{"formula": "amorphous Ru₃₇Ta₃₇N₂₆ with one added Mo atom", "case": "relaxed from the largest voids, mean over sites", "xc": "PBEsol on r2SCAN geometries", "remark": "not checked against measurements; a learned potential made the glass", "solution energy (against bulk Mo) [eV]": 0.86}
{"formula": "HNEt2 adsorbed on bare Ge(100), with buckled dimers (p(2×2))", "case": "coverage 0.78 per nm², intact", "xc": "HSE06-D3//r2SCAN+rVV10", "remark": "the same calculation in r2SCAN+rVV10 missed its lab check", "adsorption energy (negative if bound) [eV]": -1.65}
{"formula": "a-SiO₂ slab with 4.1 surface OH per nm²", "case": "reaction O-H* + Ti(NMe2)4 → O-Ti(NMe2)3* + HNMe2 (Ti(NMe2)4 = tetrakis(dimethylamido)titanium) at a full inhibitor layer of acetic acid (bound by AcOH + OH* → C2H3O2* + H2O; 3.4 per nm²), less one molecule per cell,, 1.45 nm² cell, gas at 10 Pa", "xc": "transition-state theory on optB88-vdW//r2SCAN+rVV10", "remark": "not checked against measurements; one patch of a glass that a learned potential made; the separated products may be too high; the slab has a lower form; with estimated vibrations", "Arrhenius activation energy of desorption of the gaseous product (250 °C) [eV]": 0.67, "log10 of the rate constant of desorption of the gaseous product in s⁻¹ (250 °C)": 12.2}
{"formula": "interstitial H in amorphous In-Ga-Zn oxide (In:Ga:Zn = 1:3:6)", "xc": "DD-PBE0", "remark": "a learned potential made the glass; not checked against measurements", "standard deviation over samples of the transition level (+1/-1, between each charge's most stable site, counting only the hydride at -1) [eV]": 0.19}
{"formula": "a free-standing (001) film of 8 cation layers cut from tetragonal (P42/nmc) Hf0.5Zr0.5O2", "case": "indexed on a 3.6 × 3.6 × 5.2 Å cell, Hf and Zr in alternate planes, bare", "xc": "r2SCAN+rVV10", "remark": "this method missed its lab check", "change from the bulk in the spacing between cation layers 1 and 2 (counted from the surface, mean of both faces) [%]": 1.9, "change from the bulk in the spacing between cation layers 2 and 3 (counted from the surface, mean of both faces) [%]": 0.9, "change from the bulk in the spacing between cation layers 3 and 4 (counted from the surface, mean of both faces) [%]": 0.4, "change from the bulk in the spacing between cation layers 4 and 5 (counted from the surface, mean of both faces) [%]": 0.3}
{"formula": "bare W(110) vs. amorphous Si₃N₄ (4.3 nm⁻² NH₂, 4.3 nm⁻² NH)", "case": "initial uptake of trichloro(cyclopentadienyl)hafnium after the inhibitor acetylacetone (enol) (100 Pa; a layer with a one-molecule gap in each cell wherever it stays), precursor at 10 Pa", "xc": "transition-state theory on r2SCAN+rVV10 (no better than guessing on published processes)", "remark": "this method missed its lab check on sticking probabilities; first steps on ideal surfaces, not a film's selectivity; one patch of a glass that a learned potential made; the slab has a lower form; this approach missed its lab check on selectivity; uptake on W(110) may be too high", "log10 of the uptake rate on W(110) over that on Si3N4 (150 °C)": 0.8, "log10 of the uptake rate on W(110) over that on Si3N4 (250 °C)": 1.7, "log10 of the uptake rate on W(110) over that on Si3N4 (350 °C)": 2.5}
{"formula": "amorphous 5:1:6 indium-gallium-zinc oxide", "case": "Zn atom (bonded to 4 O; to 5 O without the defect; 3.66 Å from the defect) at interstitial H (charge +1; as a hydroxyl; nearest metals Zn at 2.2 Å, Zn at 2.5 Å, In at 2.6 Å, In at 2.7 Å and Ga at 2.9 Å)", "xc": "r²SCAN", "remark": "not checked against measurements; a learned potential made the glass; without the cell's charged background, about 0.2 eV higher per unit of positive charge; with the core hole its sign may differ", "initial-state Zn 1s binding-energy shift (relative to its element's mean in the defect-free film) [eV]": 0.03, "initial-state Zn 1s binding-energy shift (relative to the same atom without the defect) [eV]": 0.22}
{"formula": "organosilica glass (SiCOH) with Si:CH3 = 3:2 (model composition Si₂₇C₁₈O₄₅H₅₄)", "case": "reaction Si-O + HBr → Si-Br + H-O of one molecule with one Si-O bond, at one 1.65 Å bond picked for a low transition state, with the attacked Si bonded to 3 O and 1 C, and the leaving O to 2 Si at an angle of 127° to the bond, at the transition state", "xc": "r2SCAN+rVV10", "remark": "the glass is a bond-switching model", "distance from the attacked Si to the leaving O [Å]": 2.01, "distance from the attacked Si to the molecule's Br [Å]": 2.52, "distance from the molecule's Br to the transferred H [Å]": 2.18, "distance from the leaving O to the transferred H [Å]": 0.98}
{"formula": "bare TiN(100)", "case": "C atom (bonded to 2 N, and to Ti of the surface) of intact adsorbed 1,3-dimethylimidazol-2-ylidene, coverage 0.86 per nm²", "xc": "r2SCAN ΔSCF on r2SCAN+rVV10 geometries", "remark": "not checked against measurements; the hole is probably overscreened in this small cell", "core-level C 1s binding-energy shift (relative to C bonded to 2 N in gaseous IMe, after adding the adsorbate-free surface's work function) [eV]": -1.54, "final-state (screening) part of the C 1s shift (relative to C bonded to 2 N in gaseous IMe, after adding the adsorbate-free surface's work function) [eV]": -3.23}
{"formula": "(100) AgCl", "case": "reaction Ag(NH3)* + Cl* → Ag vacancy + AgCl(NH3)(g) at a top Ag atom (originally bonded to 4 Cl), 1.81 nm² cell", "xc": "rev-vdW-DF2//r2SCAN+rVV10", "remark": "not checked against measurements; the whole slab distorted, so it may not be the real surface", "desorption energy of the etch product [eV]": 1.71}
{"formula": "gas-phase Si₃Cl₈ fragmentation yielding Si(SiCl₃)Cl₂ and SiCl₃", "case": "parent molecule: octachlorotrisilane", "xc": "r2SCAN-D4//ωB97X-D3(BJ)", "remark": "not checked against measurements", "bond dissociation energy at 0 K [eV]": 2.92}
{"formula": "reactant-side complex (gas-phase ligand exchange, ReF₆ + Al(CH₃)₃ → Re(CH₃)F₅ + Al(CH₃)₂F)", "case": "doublet", "xc": "ωB97M-V//ωB97X-D3(BJ)", "remark": "not checked against measurements; strong spin-orbit coupling is left out", "enthalpy at 298 K relative to the separated reactants [kJ/mol]": -21.0}
{"formula": "gas-phase negative ion formation via e⁻ + SiClI₃ → SiClI₂⁻ + I", "xc": "r2SCAN-D4//ωB97X-D3(BJ)", "remark": "not checked against measurements", "thermochemical threshold energy at 0 K [eV]": -0.21}
{"formula": "Pt(111) with a terrace F coverage of 8.4 nm⁻²", "case": "etch step *PtF3 + *F → PtF4(g) (the Pt is an adatom, and takes F from the terrace), 1.07 nm² cell", "xc": "rev-vdW-DF2//r2SCAN+rVV10", "remark": "not checked against measurements; the open-shell product is less sure", "desorption energy of the gaseous product [eV]": 1.95, "desorption energy of the gaseous product (from its lowest adsorbed form found) [eV]": 2.13}
{"formula": "amorphous InGaZnO₄ (a-InGaZnO₄)", "case": "O atom (bonded to 1 In, 1 Ga and 1 Zn; 3.75 Å from the defect) at interstitial H (charge +1; as a hydroxyl; nearest metals Ga at 2.5 Å, Zn at 2.5 Å, Zn at 2.5 Å, Zn at 2.6 Å and Ga at 3.0 Å)", "xc": "LAK on r2SCAN geometries", "remark": "such values missed their lab check; a learned potential made the glass", "quadrupole coupling C_Q of ¹⁷O [MHz]": -2.45}
{"formula": "elementary step COOH* → CO* + OH* on NiSi(111) with mixed Ni/Si termination", "xc": "r2SCAN+rVV10//rev-vdW-DF2", "remark": "not checked against measurements", "reaction energy (each species adsorbed separately) [eV]": -0.67}
{"formula": "isolated neutral Ag–Ba atom pair", "case": "lowest electronic state found, spin-unrestricted", "xc": "scalar-relativistic CCSD(T)", "remark": "unlike r2SCAN's", "net number of unpaired spins (0.6 Å apart)": 5, "net number of unpaired spins (0.7 Å apart)": 5}
{"formula": "gaseous Ti(NMe2)(OH)2", "case": "name: (dimethylamido)dihydroxotitanium", "xc": "binary-encounter-Bethe (BEB) theory on Hartree-Fock orbitals with an ωB97M-V threshold", "remark": "not checked against measurements; Hartree-Fock's electronic state may differ from DFT's", "electron-impact ionization rate coefficient (Maxwellian electrons, kT = 2 eV) [m³/s]": 6.2e-16, "electron-impact ionization rate coefficient (Maxwellian electrons, kT = 3 eV) [m³/s]": 3.6e-15, "electron-impact ionization rate coefficient (Maxwellian electrons, kT = 5 eV) [m³/s]": 2e-14, "electron-impact ionization rate coefficient (Maxwellian electrons, kT = 10 eV) [m³/s]": 9.9e-14}
{"formula": "gas-phase oxidative addition of Si₂H₆ to Rh(CH₂CHCH₂)(CO) to form Rh(CH₂CHCH₂)(SiH₃)₂(CO)", "xc": "CCSD(T)//ωB97X-D3(BJ)", "remark": "the same calculation in ωB97M-V missed its lab check on activation energies; its basis overbinds saddles with such heavy atoms, so the barrier is probably too low", "activation enthalpy at 298 K (from separated reactants, singlet path) [kJ/mol]": -130.3}
{"formula": "Rh", "sg": "#225", "case": "isolated 0.67 nm thick (110) slab, 5 atomic layers, with 9.8 N atoms/nm² adsorbed in an ordered layer on the top face", "xc": "PBEsol on rescaled r2SCAN geometries", "remark": "functionals differ widely on its moments", "largest atomic magnetic moment [μB]": 0.00}
{"formula": "gaseous ZrMeCl", "case": "name: chloro(methyl)zirconium", "xc": "ωB97X-D3(BJ)", "remark": "a ground state's spin is unsure", "zero-point energy [eV]": 0.931, "lowest harmonic wavenumber [cm-1]": 93, "highest harmonic wavenumber [cm-1]": 3124}
{"formula": "gaseous SbO2Br⁻", "case": "doublet, anion of: bromodioxoantimony", "xc": "ωB97X-D3(BJ)", "harmonic wavenumber (mode 1 of 6 in ascending order) [cm-1]": 137, "harmonic wavenumber (mode 2 of 6 in ascending order) [cm-1]": 154, "harmonic wavenumber (mode 3 of 6 in ascending order) [cm-1]": 214, "harmonic wavenumber (mode 4 of 6 in ascending order) [cm-1]": 237, "harmonic wavenumber (mode 5 of 6 in ascending order) [cm-1]": 732, "harmonic wavenumber (mode 6 of 6 in ascending order) [cm-1]": 772}
{"formula": "gas-phase reaction Ta(NtBu)(NEt2)3 → Ta(NtBu)H(NEt2)2 + EtN=CHMe", "xc": "ωB97M(2)//PBE0-D3(BJ)", "remark": "not checked against measurements", "reaction enthalpy at 298 K [kJ/mol]": 166.4}
{"formula": "detachment of CH₃C(CH₂)(CH₃)N from the Mo adatom of Mo(CH₃C(CH₂)(CH₃)N)* on Mo(321), with CH₃C(CH₂)(CH₃)N remaining on the surface", "xc": "RPBE//rev-vdW-DF2", "remark": "this method puts whole depositions too far uphill", "reaction energy (each species adsorbed separately) [eV]": -0.22}